Simulation summary

GW (G0W0 from PBE) run on 1T-ZrSe2 (space group #164) finished: calculated band gap Eg = 0.87 eV [experiment: band gap = 1.1 eV (1T)]
PBEsol run on Sc2In3Ga3O12 (space group R3), on the lattice of Sc2Al3In3O12 (remark: doubtful) finished: reciprocal of the direction-averaged inverse hole effective mass = 3.266 m_0
MACE-MPA-0 (machine-learned potential) run on Ba2ZrPbO6 (space group #225), (111) plane strained biaxially by +1% finished: atomic volume = 16.1 Å^3/atom
PBE run on GaTaC2 (space group #160) finished: lowest zone-center optical phonon frequency (negative if imaginary) = 117.5 1/cm
SevenNet-l3i5 (machine-learned potential) run on BAlAsBi (space group #156) (remark: without LO-TO splitting) finished: maximum zone-center phonon frequency (no LO-TO splitting) = 587 1/cm
r²SCAN run on TiSiC2 (space group #156) finished: atomic volume = 11.4 Å^3/atom
PBE+U run on BaCu3Mn4O12 (space group #204) finished: magnetic moment per atom = 0.75 Bohr magnetons per atom
PBEsol+D3(BJ) run on MgZnO2 (space group #160), under biaxial strain of +2.4% in the (0001) plane, other dimensions fixed (remark: doubtful) finished: reciprocal of the direction-averaged inverse hole effective mass = 0.671 m_0
HSE03 run on alpha-quartz-type GaAsO4 finished: calculated direct gap Eg,dir = 4.930 eV
GFN1-xTB (tight binding) run on Ge3Si7 (space group #160), pressurized to 3 GPa finished: calculated band gap Eg = 0.36 eV [experiment: Si0.7Ge0.3 (alloy, amorphous): optical gap = 1.5 eV (film, hydrogenated (a-SiGe:H), Tauc plot)]
r²SCAN+D3(BJ) run on In4S3Se3 (space group #10), (001) plane strained biaxially by +1.5% finished: a = 6.808 Å, unit cell dimension b = 3.935 Å, unit cell dimension c = 9.235 Å, ρ = 5.319 g/cm^3, average nearest-neighbor distance ⟨dNN⟩ = 2.629 Å, distance from indium to the closest atom in its first coordination shell = 2.539 Å
LDA run on In2GaAlSb4 (space group R3m) finished: atomic volume = 31.2 Å^3/atom
AM05 run on Ga2AlAs3 (space group Cm) finished: calculated direct gap Eg,dir = 0.679 eV
PET-OMat-S (machine-learned potential) run on GaIn2AsSb2 (space group #44) finished: B0 = 42 GPa
HSE06@PBE run on beta-Ge3N4 (space group #176), (0001) plane strained biaxially by -1% finished: calculated direct gap Eg,dir = 3.355 eV
PBE+D3(BJ) run on Ag2CuBi (space group #225), pressurized to 8 GPa finished: electronic density of states near the Fermi level (within about 0.2 eV) = 0.339 states/eV per atom, mean magnitude of the group velocity on the Fermi surface = 7.767 10⁵ m/s